HSE06 (relaxed in HSE06) gives doubly H-occupied O vacancy in low-density a-InGaZnO4, ρ = 5.53 g cm⁻³ (mean over sites) (remark: a learned potential made the glass; not checked against measurements; the RPA puts such levels lower in energy) an E_CBM - E(2+/0) of -0.28 eV and an E_CBM − ε(+2/0), with any energy-lowering hop made in each charge state of -0.28 eV.